Relaxed structures from a DFT study of atomic Cl adsorbed on Ru(0001) precovered with 9.8 O per nm²

They can include metastable forms and reference structures, such as a clean host or a free molecule. Learned potentials proposed many of the starting structures, and made any amorphous part.

A slab (ClO10Ru64), relaxed in rev-vdW-DF2 with the first 32 atoms held:
75
Lattice="10.8425 0 0 -5.4212 9.3898 0 0 0 22.5" pbc="T T F"
Ru 0 1.565 6
Ru 2.711 1.565 6
Ru 5.421 1.565 6
Ru 8.132 1.565 6
Ru -1.355 3.912 6
Ru 1.355 3.912 6
Ru 4.066 3.912 6
Ru 6.777 3.912 6
Ru -2.711 6.26 6
Ru 0 6.26 6
Ru 2.711 6.26 6
Ru 5.421 6.26 6
Ru -4.066 8.607 6
Ru -1.355 8.607 6
Ru 1.355 8.607 6
Ru 4.066 8.607 6
Ru 1.355 0.783 8.138
Ru 4.066 0.783 8.138
Ru 6.777 0.783 8.138
Ru 9.487 0.783 8.138
Ru 0 3.13 8.138
Ru 2.711 3.13 8.138
Ru 5.421 3.13 8.138
Ru 8.132 3.13 8.138
Ru -1.355 5.477 8.138
Ru 1.355 5.477 8.138
Ru 4.066 5.477 8.138
Ru 6.777 5.477 8.138
Ru -2.711 7.825 8.138
Ru 0 7.825 8.138
Ru 2.711 7.825 8.138
Ru 5.421 7.825 8.138
Ru 1.349 3.912 10.233
Ru 4.064 3.916 10.233
Ru -2.716 6.241 10.25
Ru -0.012 6.266 10.24
Ru 5.428 6.262 10.238
Ru -0.018 1.565 10.266
Ru 2.707 1.579 10.305
Ru 5.431 1.567 10.268
Ru 8.13 1.555 10.279
Ru -1.351 3.923 10.298
Ru 6.763 3.926 10.3
Ru 2.707 6.266 10.335
Ru -4.074 8.606 10.299
Ru -1.353 8.602 10.296
Ru 1.35 8.623 10.253
Ru 4.062 8.626 10.254
Ru 1.417 0.754 12.425
Ru 4.002 0.753 12.418
Ru 0.01 3.156 12.398
Ru 2.708 3.18 12.401
Ru 5.406 3.157 12.399
Ru 8.13 3.192 12.377
Ru -1.375 5.446 12.415
Ru 6.789 5.449 12.415
Ru 1.348 5.485 12.403
Ru 4.07 5.486 12.4
Ru 0.036 7.831 12.394
Ru 2.709 7.814 12.431
Ru 5.383 7.827 12.396
Ru -2.712 7.882 12.423
Ru 6.767 0.791 12.473
Ru 9.495 0.794 12.474
O 0.072 1.585 13.615
O 5.347 1.584 13.612
O -2.712 6.27 13.623
O -0.02 6.261 13.638
O 5.436 6.259 13.643
O 8.13 1.733 13.656
O 1.351 3.935 13.665
O 4.064 3.933 13.665
O 1.342 8.574 13.688
O 4.077 8.575 13.686
Cl -2.709 9.368 14.37

A slab (ClO10Ru64), relaxed in rev-vdW-DF2 with the first 32 atoms held:
75
Lattice="10.8425 0 0 -5.4212 9.3898 0 0 0 22.5" pbc="T T F"
Ru 0 1.565 6
Ru 2.711 1.565 6
Ru 5.421 1.565 6
Ru 8.132 1.565 6
Ru -1.355 3.912 6
Ru 1.355 3.912 6
Ru 4.066 3.912 6
Ru 6.777 3.912 6
Ru -2.711 6.26 6
Ru 0 6.26 6
Ru 2.711 6.26 6
Ru 5.421 6.26 6
Ru -4.066 8.607 6
Ru -1.355 8.607 6
Ru 1.355 8.607 6
Ru 4.066 8.607 6
Ru 1.355 0.783 8.138
Ru 4.066 0.783 8.138
Ru 6.777 0.783 8.138
Ru 9.487 0.783 8.138
Ru 0 3.13 8.138
Ru 2.711 3.13 8.138
Ru 5.421 3.13 8.138
Ru 8.132 3.13 8.138
Ru -1.355 5.477 8.138
Ru 1.355 5.477 8.138
Ru 4.066 5.477 8.138
Ru 6.777 5.477 8.138
Ru -2.711 7.825 8.138
Ru 0 7.825 8.138
Ru 2.711 7.825 8.138
Ru 5.421 7.825 8.138
Ru -0.017 6.258 10.25
Ru 4.061 8.62 10.246
Ru -0.006 1.569 10.28
Ru 2.709 1.553 10.279
Ru 5.429 1.562 10.258
Ru 8.133 1.557 10.258
Ru -1.348 3.928 10.252
Ru 1.328 3.924 10.297
Ru 4.067 3.918 10.254
Ru 6.765 3.916 10.327
Ru -2.706 6.244 10.265
Ru 5.415 6.243 10.261
Ru 2.72 6.253 10.257
Ru -4.077 8.612 10.297
Ru -1.365 8.617 10.265
Ru 1.361 8.623 10.296
Ru 2.686 3.15 12.347
Ru 0.025 7.842 12.345
Ru 4.031 0.723 12.398
Ru 6.776 0.748 12.403
Ru 1.428 0.774 12.412
Ru 5.414 3.142 12.423
Ru 8.122 3.148 12.433
Ru 0.042 3.161 12.424
Ru 1.338 5.482 12.402
Ru 6.755 5.463 12.412
Ru 5.403 7.816 12.425
Ru -2.724 7.886 12.4
Ru 2.697 7.859 12.424
Ru 9.47 0.754 12.471
Ru 4.077 5.438 12.482
Ru -1.346 5.459 12.459
O 5.397 1.519 13.597
O 0.1 1.575 13.61
O -2.737 6.303 13.598
O 2.66 6.261 13.634
O 0.02 6.365 13.64
O 8.068 1.574 13.666
O 3.975 3.813 13.678
O -1.339 3.894 13.687
O 5.466 6.249 13.684
O 4.072 8.583 13.695
Cl -2.692 9.382 14.359

A slab (ClO10Ru64), relaxed in rev-vdW-DF2 with the first 32 atoms held:
75
Lattice="10.8425 0 0 -5.4212 9.3898 0 0 0 22.5" pbc="T T F"
Ru 0 1.565 6
Ru 2.711 1.565 6
Ru 5.421 1.565 6
Ru 8.132 1.565 6
Ru -1.355 3.912 6
Ru 1.355 3.912 6
Ru 4.066 3.912 6
Ru 6.777 3.912 6
Ru -2.711 6.26 6
Ru 0 6.26 6
Ru 2.711 6.26 6
Ru 5.421 6.26 6
Ru -4.066 8.607 6
Ru -1.355 8.607 6
Ru 1.355 8.607 6
Ru 4.066 8.607 6
Ru 1.355 0.783 8.138
Ru 4.066 0.783 8.138
Ru 6.777 0.783 8.138
Ru 9.487 0.783 8.138
Ru 0 3.13 8.138
Ru 2.711 3.13 8.138
Ru 5.421 3.13 8.138
Ru 8.132 3.13 8.138
Ru -1.355 5.477 8.138
Ru 1.355 5.477 8.138
Ru 4.066 5.477 8.138
Ru 6.777 5.477 8.138
Ru -2.711 7.825 8.138
Ru 0 7.825 8.138
Ru 2.711 7.825 8.138
Ru 5.421 7.825 8.138
Ru 2.705 1.563 10.239
Ru 5.424 1.565 10.239
Ru -4.074 8.615 10.237
Ru 1.358 8.612 10.237
Ru 0.015 1.563 10.272
Ru 8.115 1.566 10.276
Ru -1.362 3.923 10.303
Ru 1.355 3.929 10.266
Ru 4.06 3.917 10.327
Ru 6.768 3.924 10.262
Ru -2.729 6.249 10.263
Ru 0.016 6.248 10.261
Ru 2.696 6.256 10.263
Ru 5.432 6.256 10.261
Ru -1.362 8.611 10.338
Ru 4.06 8.592 10.3
Ru 9.489 0.807 12.317
Ru 1.346 0.741 12.392
Ru 6.78 0.744 12.391
Ru 4.064 0.779 12.394
Ru -0.059 3.081 12.421
Ru 2.717 3.124 12.412
Ru 5.41 3.124 12.41
Ru 8.184 3.082 12.427
Ru -1.356 5.504 12.401
Ru 4.066 5.473 12.419
Ru -2.706 7.839 12.435
Ru -0.01 7.837 12.43
Ru 2.725 7.859 12.425
Ru 5.402 7.862 12.425
Ru 1.355 5.46 12.474
Ru 6.772 5.457 12.473
O 2.703 1.548 13.636
O 5.424 1.55 13.637
O 1.318 3.837 13.632
O 6.809 3.836 13.636
O -2.674 6.261 13.665
O -0.039 6.263 13.667
O 2.754 6.268 13.66
O 5.378 6.27 13.66
O -4.105 8.64 13.689
O 1.39 8.64 13.684
Cl 9.489 2.162 14.339

A slab (ClO10Ru64), relaxed in rev-vdW-DF2 with the first 32 atoms held:
75
Lattice="10.8425 0 0 -5.4212 9.3898 0 0 0 22.5" pbc="T T F"
Ru 0 1.565 6
Ru 2.711 1.565 6
Ru 5.421 1.565 6
Ru 8.132 1.565 6
Ru -1.355 3.912 6
Ru 1.355 3.912 6
Ru 4.066 3.912 6
Ru 6.777 3.912 6
Ru -2.711 6.26 6
Ru 0 6.26 6
Ru 2.711 6.26 6
Ru 5.421 6.26 6
Ru -4.066 8.607 6
Ru -1.355 8.607 6
Ru 1.355 8.607 6
Ru 4.066 8.607 6
Ru 1.355 0.783 8.138
Ru 4.066 0.783 8.138
Ru 6.777 0.783 8.138
Ru 9.487 0.783 8.138
Ru 0 3.13 8.138
Ru 2.711 3.13 8.138
Ru 5.421 3.13 8.138
Ru 8.132 3.13 8.138
Ru -1.355 5.477 8.138
Ru 1.355 5.477 8.138
Ru 4.066 5.477 8.138
Ru 6.777 5.477 8.138
Ru -2.711 7.825 8.138
Ru 0 7.825 8.138
Ru 2.711 7.825 8.138
Ru 5.421 7.825 8.138
Ru -0.012 1.571 10.29
Ru 2.708 1.577 10.257
Ru 5.427 1.571 10.289
Ru 8.128 1.58 10.256
Ru -1.37 3.909 10.256
Ru 1.354 3.913 10.263
Ru 4.064 3.914 10.263
Ru 6.786 3.907 10.254
Ru -2.713 6.252 10.289
Ru -0.003 6.261 10.262
Ru 2.709 6.26 10.311
Ru 5.419 6.261 10.263
Ru -4.077 8.604 10.257
Ru -1.345 8.601 10.254
Ru 1.353 8.61 10.262
Ru 4.065 8.609 10.264
Ru 1.38 0.769 12.317
Ru 4.042 0.769 12.315
Ru -2.71 7.852 12.315
Ru 6.731 0.783 12.416
Ru 9.531 0.783 12.414
Ru 0.023 3.092 12.413
Ru 2.711 3.081 12.398
Ru 5.404 3.094 12.414
Ru -1.378 5.518 12.416
Ru 6.799 5.511 12.414
Ru -0.044 7.849 12.403
Ru 5.465 7.849 12.398
Ru 8.127 3.133 12.458
Ru 1.359 5.478 12.533
Ru 4.064 5.479 12.529
Ru 2.712 7.821 12.531
O 8.135 1.539 13.636
O -1.331 3.923 13.634
O 6.758 3.924 13.647
O 1.366 3.765 13.681
O 4.06 3.768 13.678
O -0.118 6.339 13.683
O 5.544 6.338 13.678
O 1.228 8.67 13.681
O 4.198 8.672 13.68
O 2.711 6.26 13.758
Cl 2.709 0.001 14.28

A slab (ClO10Ru64), relaxed in rev-vdW-DF2 with the first 32 atoms held:
75
Lattice="10.8425 0 0 -5.4212 9.3898 0 0 0 22.5" pbc="T T F"
Ru 0 1.565 6
Ru 2.711 1.565 6
Ru 5.421 1.565 6
Ru 8.132 1.565 6
Ru -1.355 3.912 6
Ru 1.355 3.912 6
Ru 4.066 3.912 6
Ru 6.777 3.912 6
Ru -2.711 6.26 6
Ru 0 6.26 6
Ru 2.711 6.26 6
Ru 5.421 6.26 6
Ru -4.066 8.607 6
Ru -1.355 8.607 6
Ru 1.355 8.607 6
Ru 4.066 8.607 6
Ru 1.355 0.783 8.138
Ru 4.066 0.783 8.138
Ru 6.777 0.783 8.138
Ru 9.487 0.783 8.138
Ru 0 3.13 8.138
Ru 2.711 3.13 8.138
Ru 5.421 3.13 8.138
Ru 8.132 3.13 8.138
Ru -1.355 5.477 8.138
Ru 1.355 5.477 8.138
Ru 4.066 5.477 8.138
Ru 6.777 5.477 8.138
Ru -2.711 7.825 8.138
Ru 0 7.825 8.138
Ru 2.711 7.825 8.138
Ru 5.421 7.825 8.138
Ru -1.368 3.915 10.25
Ru 0.009 1.574 10.284
Ru 2.698 1.581 10.262
Ru 5.423 1.572 10.305
Ru 8.125 1.581 10.277
Ru 1.363 3.902 10.259
Ru 4.049 3.91 10.262
Ru 6.781 3.903 10.252
Ru -2.72 6.262 10.342
Ru -0.006 6.277 10.264
Ru 2.71 6.266 10.305
Ru 5.411 6.274 10.254
Ru -4.077 8.607 10.252
Ru -1.343 8.6 10.264
Ru 1.343 8.605 10.264
Ru 4.077 8.599 10.274
Ru 1.326 0.798 12.415
Ru 4.085 0.795 12.428
Ru 6.802 0.839 12.375
Ru 9.508 0.796 12.354
Ru -0.001 3.105 12.411
Ru 5.454 3.092 12.434
Ru 8.106 3.096 12.401
Ru -1.37 5.505 12.433
Ru 1.373 5.485 12.431
Ru 4.045 5.529 12.437
Ru -2.694 7.804 12.434
Ru 2.771 7.825 12.374
Ru 5.371 7.824 12.404
Ru 2.703 3.131 12.465
Ru 6.792 5.489 12.45
Ru -0.01 7.823 12.46
O -1.382 3.872 13.616
O 4.093 3.927 13.636
O -4.117 8.604 13.616
O 1.471 8.675 13.585
O 2.705 1.55 13.657
O 1.34 3.914 13.665
O 6.799 3.869 13.677
O 0.025 6.254 13.673
O 5.393 6.302 13.676
O -1.347 8.634 13.677
Cl 9.494 0.793 14.647
